zinc blende GaN with Ca on 33.3% of the cation sites and Nb on 16.7% of the cation sites, stress-free, one quasi-random Ga24Ca16Nb8N48 cell by r2SCAN+rVV10 => mean q_B(Ga) 1.59 e, mean q_B(Nb) 2.28 e, mean q_B(Ca) 1.45 e, mean q_B(N) -1.66 e
Be and Ge co-doped wurtzite GaN (4.17% and 4.17% of cation sites, respectively), relaxed lattice parameters and positions (zero stress), one Ga44Be2Ge2N48 SQS, no configurational averaging by r2SCAN+rVV10 => mean q_B(Ga) 1.67 e, mean q_B(Be) 1.73 e, mean q_B(Ge) 2.07 e, mean q_B(N) -1.69 e